## orthorhombic Sr₂Pb (Pnma, no. 62)
DFT (r2SCAN) results
electric field gradient V_zz at Pb: 3.72 ×10²¹ V/m²
EFG asymmetry (Pb): 0.72

## tetragonal Mg₂RhPd (P4/mmm, no. 123)
DFT (r2SCAN) results
interband part of Im ε(ω) at a photon energy of 0.5 eV: 29
interband part of Im ε(ω) at a photon energy of 0.75 eV: 27
interband part of Im ε(ω) at a photon energy of 1 eV: 27
interband part of Im ε(ω) at a photon energy of 1.25 eV: 25
interband part of Im ε(ω) at a photon energy of 1.5 eV: 24
interband part of Im ε(ω) at a photon energy of 2 eV: 16

## rhombohedral Mg₈Pt₆Sb (R3̄, no. 148)
DFT (r2SCAN) results
average Mg Bader charge: 1.58 e
average Pt Bader charge: -2.17 e
average Sb Bader charge: 0.40 e

## orthorhombic CaSc₃S₄ (Cmmm, no. 65)
DFT (r2SCAN) results
ρλ product along the least favorable axis: 14.2 ×10⁻¹⁶ Ω m²

## monoclinic Sc₃CoBi (P2₁/m, no. 11)
DFT (r2SCAN) results
absolute local spin moment on Co including SOC: 0.29 μ_B

## hexagonal boron nitride (P6̄m2, no. 187)
r2SCAN+rVV10 results
formation energy from the elements: -1.41 eV per atom
expt.: BN (hexagonal, P63/mmc): formation enthalpy -60.7 kcal/mol (298 K, combustion calorimetry)

## HfZr2Si2 (P4/mbm)
DFT (r2SCAN) results
lightness (L*): 75
colour parameter a*: 0.00
CIELAB b* (+ yellow, − blue): 6
C* (CIELAB color): 6

## orthorhombic Rb₃ScAs₂ (Ibam, no. 72)
r2SCAN+rVV10 results
C44: 7.6 GPa
C55: 9.1 GPa
C66: 9.0 GPa

## rhombohedral NiPd₃As₈ (R3̄, no. 148)
DFT (r2SCAN) results
average Bader volume of Ni: 12.0 Å³
average Bader volume of Pd: 16.8 Å³
average Bader volume of As: 18.7 Å³

## orthorhombic V₅Au (Cmmm, no. 65)
DFT (r2SCAN) results
bandgap calculated with spin–orbit coupling (SOC): 0.00 eV

## tetragonal BaAu₂ZnSn (I4̄m2, no. 119)
DFT (r2SCAN) results
formation energy from the elements: -0.57 eV per atom

## monoclinic Rb₂UBr₄Cl₂ (C2/m, no. 12)
r2SCAN+U results
U magnetic moment: 1.88 μ_B